formula & space group & method & remark & result \\
\hline
MoPd₂Si₃ & Pmc2₁, orthorhombic & r2SCAN meta-GGA & - & D(EF) 0.27 per eV per atom \\
ZnV₄(PO₄)₆ & P1̄, triclinic & r2SCAN+U & - & principal component of the electric field gradient at the zinc site 11.2 ×10²¹ V/m²; zinc electric field gradient (EFG) asymmetry parameter 0.20; magnitude of the Zn quadrupole coupling constant 33.0 MHz; highest ν_NQR(Zn) 9.84 MHz \\
YNiNpO6 & P-31c & r2SCAN+U shifted to the HSE06 gap & - & n⊥c (λ = 589 nm) 2.37; refractive index nc at 589 nm 2.21 \\
TlZnGaO₄ & R3m, rhombohedral & r2SCAN meta-GGA & - & basal-plane hole effective mass 1.8 mₑ; m*h,∥c 18 mₑ \\
Cu₂AgAu & Fm3̄m, cubic & r2SCAN meta-GGA & - & volume-specific absorption cross-section σ_abs/V of a small sphere in H₂O (400–700 nm) 32 μm²/μm³; volume-specific absorption cross-section σ_abs/V of a small sphere in H₂O (700–1350 nm) 0.95 μm²/μm³ \\
Y₂Ru₂Al & Cmce, orthorhombic & r2SCAN meta-GGA & - & ΔHf -0.49 eV atom⁻¹ \\
NaP₂ & C2/m, monoclinic & r2SCAN meta-GGA & - & convex hull distance ΔE_hull 15 meV/atom; crystal binding energy relative to isolated atoms 3.02 eV atom⁻¹; density 2.21 g cm⁻³ \\
Y₅NiRu₄ & P4/mmm, tetragonal & r2SCAN meta-GGA & - & B0 112 GPa \\
Ba₂TbInSe₅ & Cmc2₁, orthorhombic & r2SCAN+rVV10 shifted to the HSE06 gap & 4f levels left out & calculated absorption onset relative to the band gap 0.14 eV; E_onset (direct absorption, α = 10/μm) 3.40 eV; direct absorption coefficient at 589 nm 0.51 per μm; maximum theoretical PV efficiency for a 0.5-micrometer-thick absorber (direct absorption only) 18.3 % \\
SnCl₄ & P2₁/c, monoclinic & r2SCAN+rVV10 & - & C11 15.6 GPa; C12 5.0 GPa; C13 4.9 GPa; C22 14.8 GPa; C23 5.1 GPa; C33 15.7 GPa \\
CH3NH3C4H5O6 & P1 & r2SCAN+rVV10 shifted to the HSE06 gap & - & zero-frequency electronic refractive index 1.56; high-frequency dielectric constant 2.43; 589 nm refractive index 1.57; double refraction at long wavelengths 0.106; birefringence (λ = 589 nm) 0.111; constringence 66 \\
K2PuAl2Sb4 & C2/m & r2SCAN+rVV10 & - & me* along c 0.97 mₑ; electron effective mass along b 1.2 mₑ; conduction-band effective mass along the bc-plane normal 19 mₑ \\
ScZrCS & P6₃mc, hexagonal & r2SCAN meta-GGA & - & average volume per atom 15.4 Å3/atom \\
NiTiF₆ & R3̄, rhombohedral & r2SCAN+U & - & mean Ni spin magnetic moment including the spin polarization it induces 2 μB \\
Sc6FeRu5 & Immm & r2SCAN meta-GGA & - & net spin moment 0.00 Bohr magnetons per atom \\
TiCrMnIr & F4̄3m, cubic & r2SCAN meta-GGA & - & CIELAB lightness L* 81; CIE a* -2; CIELAB yellow-blue coordinate b* 3; chroma C* 4 \\
Ca2AgIn & Pmma & r2SCAN meta-GGA & - & imaginary dielectric function ε2 (interband only) at 3 eV 7.0; imaginary dielectric function ε2 (interband only) at 5 eV 3.9 \\
Na₃MnCr₃O₈ & R3̄m, rhombohedral & HSE06 hybrid DFT & - & calculated energy band gap 3.16 eV \\
NbFeCoIn & F-43m & r2SCAN meta-GGA & - & intensity reflection coefficient at 450 nm 54 %; intensity reflection coefficient at 550 nm 50 %; intensity reflection coefficient at 633 nm 52 %; intensity reflection coefficient at 650 nm 52 % \\
Sc₂S₂ICl & Pmm2, orthorhombic & r2SCAN+rVV10 shifted to the HSE06 gap & - & calculated absorption onset relative to the band gap 0.21 eV; E_onset (direct absorption, α = 10/μm) 3.30 eV; direct absorption coefficient at 589 nm 0.00 per μm; maximum theoretical PV efficiency for a 0.5-micrometer-thick absorber (direct absorption only) 7.3 % \\
ScZr₂Ru & P4mm, tetragonal & r2SCAN meta-GGA & - & principal component of the electric field gradient at the scandium site 0.24 ×10²¹ V/m²; scandium electric field gradient (EFG) asymmetry parameter 0.00; magnitude of the Sc quadrupole coupling constant 1.29 MHz; highest ν_NQR(Sc) 0.276 MHz; principal component of the electric field gradient at the ruthenium site 2.64 ×10²¹ V/m²; ruthenium electric field gradient (EFG) asymmetry parameter 0.00 \\
ZrNiAuIn & F4̄3m, cubic & r2SCAN meta-GGA & - & ΔHf -0.42 eV atom⁻¹ \\
Li₄ZrIrO₆ & C2, monoclinic & r2SCAN meta-GGA & - & shortest Ir–O distance 2.01 Å; shortest Li–O distance 2.03 Å; shortest Zr–O distance 2.09 Å \\
HfNbCAs & P3̄m1, trigonal & r2SCAN meta-GGA & - & mean energy of the filled arsenic 4s states measured from the Fermi level -11.74 eV; As 4p orbital occupancy per atom 3.6; mean energy of the filled arsenic 4p states measured from the Fermi level -3.76 eV \\